Simulation summary

formula & space group & case & theory & remark & result \\
\hline
wurtzite GaN & P63mc & vacancy of Ga next to a vacancy of N, net spin 1 μB at charge +3 and 2 μB at charge +2 & HISS & the spin is unsure; may be a broken-symmetry spin state & generalized coordinate change ΔQ, charge states +3/+2 2.02 amu^½ Å; largest atom displacement on changing charge state, +3/+2 0.19 Å \\
β-Si$_{3}$N$_{4}$ & - & point defect As$_{Si}$, M$_{tot}$ = 0 μ_B at q = -1, M$_{tot}$ = 1 μ_B at q = -2 & r²SCAN & it has rearranged away from the named sites; one charge is never the lowest (negative U) & generalized coordinate change ΔQ, charge states -1/-2 3.27 amu^½ Å; largest atom displacement on changing charge state, -1/-2 0.34 Å \\
baddeleyite-type HfO$_{2}$ & - & point defect S$_{O}$, O site type: 3 × Hf at mean 2.08 Å, spin polarization 0 μB at q = +6 and 1 μB at q = +5, metastable minimum used for q = +5 & HISS & it has rearranged away from the named sites; the same atoms are lower as another defect; one charge is never the lowest (negative U); an unsure charge correction & generalized coordinate change ΔQ, charge states +6/+5 4.01 amu^½ Å; largest atom displacement on changing charge state, +6/+5 0.38 Å \\
Si-I & - & V$_{Si}$-Sn$_{Si}$ complex, M$_{tot}$ = 1 μ_B at q = -1, M$_{tot}$ = 0 μ_B at q = -2 & HISS & it has rearranged away from the named sites & generalized coordinate change ΔQ, charge states -1/-2 0.85 amu^½ Å; largest atom displacement on changing charge state, -1/-2 0.05 Å \\
4H-SiC & P63mc & Co on Si's site, on the hexagonal site of Si, net spin 1 μB at charge 0 and 2 μB at charge -1, in a metastable form at charge -1 & r²SCAN & - & generalized coordinate change ΔQ, charge states 0/-1 0.85 amu^½ Å; largest atom displacement on changing charge state, 0/-1 0.09 Å \\
monoclinic Ga$_{2}$O$_{3}$ & - & point defect N$_{O}$, O site type: 3 × Ga at mean 1.91 Å, spin polarization 0 μB at q = +3 and 1 μB at q = +2, metastable minimum used for q = +3 & HSE06 & one charge is never the lowest (negative U); a lower electronic state was found & generalized coordinate change ΔQ, charge states +3/+2 3.07 amu^½ Å; largest atom displacement on changing charge state, +3/+2 0.23 Å \\
wurtzite AlN & P63mc & Ca on Al's site, net spin 2 μB at charge +1 and 1 μB at charge 0 & r²SCAN & - & generalized coordinate change ΔQ, charge states +1/0 1.15 amu^½ Å; largest atom displacement on changing charge state, +1/0 0.11 Å \\
monoclinic ZnGaInO$_{4}$ & P2/m, monoclinic & point defect P$_{O}$, cation-ordered cell, O site with 3 In + 1 Zn neighbours and average bond length 2.12 Å, M = 1 μB at charge +6, M = 0 μB at charge +5 & HSE06 & it has rearranged away from the named sites; one charge is never the lowest (negative U); an unsure charge correction & generalized coordinate change ΔQ, charge states +6/+5 4.36 amu^½ Å; largest atom displacement on changing charge state, +6/+5 0.40 Å \\
interstitial H near the interface of monoclinic HfO2(001) on amorphous SiO2 & - & 4.4 Å into the amorphous SiO2 from interface 2, bonded to 1 O at charge +1, bonded to 1 Si at charge -1 & HSE06 & one site in one model; its depth differs with its charge; this method missed its lab check; includes rebonding & offset ΔQ of the potential energy minima in the configuration coordinate diagram, +1/-1 8.3 amu^½ Å \\
low quartz (SiO$_{2}$) & - & V$_{O}$-Sn$_{Si}$ complex, M$_{tot}$ = 0 μ_B at q = 0, M$_{tot}$ = 1 μ_B at q = -1 & HSE06 & - & generalized coordinate change ΔQ, charge states 0/-1 5.76 amu^½ Å; largest atom displacement on changing charge state, 0/-1 0.54 Å \\
an O vacancy near the interface of amorphous Al2O3 on amorphous In3GaZn2O8 & - & 3.2 Å into the amorphous Al2O3 from interface 2, at a site bonded to 3 Al & HSE06 & one site in one model; one charge is only metastable; a nearby site is lower; a lower state of another sort isn't counted; not converged with the cell's size; a lower structure may be missing; this method missed its lab check; includes rebonding & offset ΔQ of the potential energy minima in the configuration coordinate diagram, +2/0 24.5 amu^½ Å \\
near-interface N dangling bond with two Si back bonds for Si$_{3}$N$_{4}$ on polar-oriented GaN & - & 3.4 Å into amorphous Si$_{3}$N$_{4}$ from interface 2 (N face, (000$\bar{1}$), of GaN) & HSE06 & one site in one model; the defect moves or rebonds away from this site; this method missed its lab check; includes rebonding & offset ΔQ of the potential energy minima in the configuration coordinate diagram, +1/0 6.7 amu^½ Å \\